First-principles data

When the (100) Ni2SiO4 spinel surface is calculated with r²SCAN+U (remark: may be polar), the surface energy is 2.4 J/m².
We ran r²SCAN with spin-orbit coupling, self-consistent on orthorhombic Co2B [Pnma] and found that its self-consistent anisotropy constant K in r2SCAN is 0.85 MJ/m³ and its self-consistent anisotropy energy per magnetic atom in r2SCAN is 0.069 meV.
We ran r²SCAN on Ca2CuZnGeAs [P-6m2] and found that its density is 4.76 g/cm³, its energy above competing phases is 4 meV/atom, its cohesive energy is 3.49 eV/atom and its states at Fermi level is 0.07 per eV per atom.
When monoclinic MoNi2ZnP3 [Pm] is calculated with r²SCAN+rVV10, the formation energy is -0.5 eV per atom.
When orthorhombic Fe6NiRh4Ga [Pmmm] is calculated with r²SCAN, the density is 9.45 g/cm³, the energy above competing phases is 28 meV/atom, the cohesive energy is 5.04 eV/atom and the states at Fermi level is 0.51 per eV per atom.
When rhombohedral PtIn2Te5 [R-3m] is calculated with HSE06+D3, the formation energy is -0.4 eV per atom.
When tetragonal SrCa4Si2 [I-4m2] is calculated with r²SCAN, the calculated band gap is 0.0 eV.
When the (01-18) rhombohedral Pb2Sb2Te3 surface [R-3m] is calculated with r²SCAN+rVV10, the surface energy is 0.3 J/m².